compound, space group, case, theory, remark, result
Pt3PdGe2, Pmc21, "neutral Pt-site vacancy (V(Pt)) (site 3 of 3), 24-atom supercell, referenced to the pure elements", DFT-HSE06, doubtful: it includes the strain energy of another functional's geometry, energy of formation 0.8 eV
Co2IrTi3, P-3m1, "Ni substituting for Co (Ni(Co)) (site 2 of 3), site fraction 1/12", DFT-r2SCAN, doubtful, density of states within about 0.4 eV of the Fermi energy 0.640 states/eV per atom; spin polarisation near the Fermi level 45.00 %; net spin magnetization integrated over the cell 16.52 Bohr magnetons; largest on-site spin moment 1.609 Bohr magnetons
CeS2 (cerium disulfide), P4/nmm, "I substituting for S (I(S)) (8-fold site), site fraction 1/16", DFT-HSE06, -, largest on-site spin moment 0.925 Bohr magnetons
cubic strontium titanate, -, "Gd substituting for Ti (Gd(Ti)), 12.5% Gd substitution", DFT-PBEsol, -, unit-cell parameter a 3.945 Å; mean distance between the dopant and its 6 nearest neighbours 2.096 Å; ΔV/V (per-atom volumes) 4.227 %
(100)-oriented CoTi2 surface, I4/mmm, t_film = 11.8 Å, PBEsol+SOC, -, work function φ 3.9 eV
GaB3N3P, P3m1, -, rev-vdW-DF2, doubtful, conduction-band effective mass 0.49 m_0
NpOSe, P4/nmm, "neutral Np vacancy, 24-atom cell", DFT-PBEsol, -, mean outward relaxation of the nearest neighbours around the defect 0.174 Å; max. displacement of host atoms 0.174 Å
(110)-oriented Al2Rh3Mo surface, P4/mmm, t_film = 8.1 Å, r²SCAN-L, doubtful: it includes the strain energy of another functional's geometry, surface energy σ 2.1 J m⁻²
Mn2Ni9Sb, P4/mmm, "neutral Ni vacancy (site 3 of 4), 48-atom cell, from the pure elements", GAM, doubtful: it includes the strain energy of another functional's geometry, energy of formation 2.4 eV
L12 AuCu3, Pm-3m, "Pt substituting for Au, 1 in 8", DFT-HSE06, doubtful, energy of substitution -0.7 eV
Al2Rh3IrW2, I4mm, -, RPA@r²SCAN, -, ΔEf -0.6 eV per atom
ordered Cd0.75Hg0.25Se0.25Te0.75, Cm, -, DFT-PBEsol, -, average volume per atom 33 Å^3/atom
Cu5PtSc6, Cmmm, -, DFT-PBEsol, -, density of states within about 0.4 eV of the Fermi energy 0.758 states/eV per atom; Hill shear modulus 44.67 GPa; VRH-averaged elastic modulus E 117.5 GPa; Poisson's ratio (Voigt–Reuss–Hill average) 0.315; polycrystalline longitudinal sound velocity 5.047 km/s; isotropic aggregate VS 2.621 km/s
zinc-blende ZnTe, -, "Hf substituting for Zn (Hf(Zn)), site fraction 1/16", DFT-HSE06, doubtful: it includes the strain energy of another functional's geometry, energy of substitution 2.0 eV
(100)-oriented AuCo2V2 surface, P4/mbm, t_film = 13.6 Å, rev-vdW-DF2, -, work function φ 4.5 eV
Co2V3Ta, Fmm2, -, DFT-PBEsol, -, ΔEf -0.1 eV per atom
(110)-oriented ZnPt5Co4 surface, P4/mmm, t_film = 7.6 Å, DFT-PBEsol, -, density of states within about 0.2 eV of the Fermi energy 1.271 states/eV per atom; spin polarisation near the Fermi level -61.59 %; largest on-site spin moment 2.044 Bohr magnetons
L12 AlPt3, -, "Sn substituting for Pt (Sn(Pt)), site fraction 1/24", optPBE-vdW, doubtful: it includes the strain energy of another functional's geometry, energy of substitution -0.2 eV
A15 AuZr3, -, -, DFT-r2SCAN, -, density of states within about 0.4 eV of the Fermi energy 0.944 states/eV per atom
(11-20)-oriented W3VCN3 surface, P3m1, t_film = 4.3 Å, DFT-r2SCAN, -, work function φ 4.3 eV
Tl3FeCl5, Fmmm, "neutral Tl vacancy (9-fold site), 36-atom cell", DFT-HSE06, "doubtful: the cells may be in different spin or electronic states, so their differences needn't come from the stated change", largest on-site spin moment 3.707 Bohr magnetons
Ni3CoB4, Cm, -, DFT-r2SCAN, -, D_calc 7.383 g/cm^3; average nearest-neighbor distance ⟨dNN⟩ 1.929 Å; unit-cell parameter a 5.808 Å; b-axis lattice constant 5.937 Å; lattice parameter c 3.909 Å; lattice angle β of the conventional cell 111.8 deg
AlCdCl4, P-1, -, sX-LDA, -, calculated min. direct gap 3.528 eV
Hf3La2O9, I23, -, sX-LDA, -, calculated widest band gap in the vicinity of the Fermi level 4.157 eV; calculated HOMO-LUMO energy gap ΔEHL 4.157 eV
Ti2SiSb3, P-4m2, "Cd substituting for Sb (Cd(Sb)) (9-fold site), site fraction 1/12", HISS+SOC, -, density of states within about 0.4 eV of the Fermi energy 0.307 states/eV per atom
Ni2Cu2IrTa, Imm2, -, DFT-r2SCAN, -, ΔEf -0.2 eV per atom
CuNi3Co2, P-3m1, -, DFT-r2SCAN, -, unit-cell parameter a 4.945 Å; lattice parameter c 6.092 Å
SnInY4C2, P-6m2, -, DFT-r2SCAN, -, unit-cell parameter a 3.625 Å; lattice parameter c 16.01 Å
Pt3TiCa2Si4, C222, "Cu substituting for Pt (Cu(Pt)) (4-fold site), site fraction 1/9", DFT-r2SCAN, -, unit-cell parameter a 5.811 Å; b-axis lattice constant 5.813 Å; lattice parameter c 10.50 Å; mean distance between the dopant and its 4 nearest neighbours 2.532 Å; ΔV/V (per-atom volumes) -0.041 %
Pd6Ge2S, P-62m, -, DFT-PBEsol, -, K0 173 GPa
(100)-oriented Fe7Mn surface, I4/mmm, t_film = 3.9 Å, PBEsol+SOC, doubtful, magnetic moment per atom 2.4 μ_B/atom
Pb2Bi2S3Po2, P-3m1, "neutral He interstitial, 36-atom cell, from the pure elements", DFT-r2SCAN, doubtful: it includes the strain energy of another functional's geometry, energy of formation 0.4 eV